crystal; theory; 300 K electronic band gap with lattice vibrations treated in r²SCAN [eV]
2H-ZnS; HSE06's gap, shifted by Allen-Heine-Cardona theory (r2SCAN) and a learned potential's expansion (of a structure that only it relaxed); 3.20